We ran r²SCAN+rVV10 on PdSbPo in Pca21, No. 29 and found that its volume is 24.9 Å³ per atom. When Y2O2Se in I4/mmm is calculated with r²SCAN, of the electrons alone, at long wavelengths, the refractive index is 2.350 and the birefringence is 0.235.